Simulation summary

Calculations on substitutional F at the O site in a-InGaZnO with In:Ga:Zn = 4:2:3 (fourfold O site in the pristine host, with Zn at 1.94 Å and In at 2.12, 2.24 and 2.28 Å) with r²SCAN (remark: a learned potential made the glass; not checked against measurements; one site in one model) yield a Fermi level, counted upwards from the conduction band minimum, at which the ion takes two electrons and parts into a neutral O vacancy and a distant ion (charge +1) of 0.71 eV. With PBEsol ΔSCF on r2SCAN+rVV10 geometries, we obtain for a Cl atom (in Cl4W; bonded to W, and to Ru of the surface; one of 3 alike) of reacted WCl6 (split into Cl4W (on Ru) and 2 × Cl (on Ru)) on pristine Ru(0001) (surface coverage 0.99 nm⁻²) (remark: not checked against measurements; other products may be lower) a BE(Cl 2p3/2) + Φ(adsorbate-free surface) − BE(Cl 2p3/2, Cl bonded to W in WCl6 gas) of -1.58 eV. Calculations on an O atom (bonded to 3 Ga at 1.86 to 2.02 Å) (the lower in coupling of 2 such) in a-Ga2O3 (melt-quench model no. 6, without defects) with HSE06 on r2SCAN geometries (remark: such values missed their lab check; a learned potential made the glass) yield an oxygen-17 quadrupolar coupling C_Q of 5.28 MHz. Calculations on an ordered monolayer of the carboxylic acid C12H25NO2 (R-COOH → RCOO* + H*, R = 11-aminoundecyl, H* on a surface anion) on pristine (110) surface of rutile TiO2 (Γ = 5.23 molecules nm⁻², 2/cell) with rev-vdW-DF2 (remark: this kind of calculation missed its lab check; sensitive to the slab's thickness; not every molecule is bonded to the surface; protons moved, so the layer isn't quite the equation's product) yield a coating thickness t (highest atom of the surface before coating to highest atom of the monolayer, H ignored) of 15.6 Å. With r2SCAN+rVV10, we obtain for antipolar orthorhombic Pbca ZrO2 with cation fractions of 3.12% yttrium and 3.12% vanadium (fully relaxed Zr30YVO64 supercell, one special quasi-random structure) an O effective coordination number of 3.4 and a mean O bond length of 2.136 Å. With PBE0-D3(BJ) on r2SCAN+rVV10 geometries, we obtain for the reaction B-C + HBr → B-Br + H-C of one molecule with one B-C bond in amorphous SiBCN with 8% H (modelled as Si28B24N54C8H10) (at one 1.61 Å bond picked for a low transition state and for a low product, with the attacked B bonded to 2 N and 1 C, and the leaving C to 4 B at angles of 109°, 111° and 118° to the bond) (remark: the same calculation in r2SCAN+rVV10 missed its lab check on reaction energies; the glass is a bond-switching model; this glass's gap and easiest reactions may be those of defects) a product-state energy with the free molecule plus empty glass as the zero of energy (negative = more stable) of -1.64 eV. With ωB97M-V/SMD//B3LYP-D4, we obtain for the first transition state in the aqueous cleavage of the Si-C bond of Si(OH)3-CF3 (a cluster model of a low-k film, as made or after a plasma) by acid hydrolysis with H3O⁺ (3 further explicit waters, etchant at 1 mol/L, associative path; at this point: Si-O forms and H transfer) a bond order (Wiberg) of the Si–C linkage to the departing fragment of 0.66, an IAO charge on the central Si atom of 1.76 e, an IAO charge on the leaving C of 0.57 e and a Si-O Wiberg bond order (forming bond) of 0.35. Calculations on a Re substitutional on Zn (ReZn) in MgZn7Se8 in #216 (ordered alloy, Wyckoff position 4b, coordinated by 4 Se at an average distance of 2.47 Å) with r2SCAN with HSE06 band edges yield a minimum stable charge state of 0.00 e.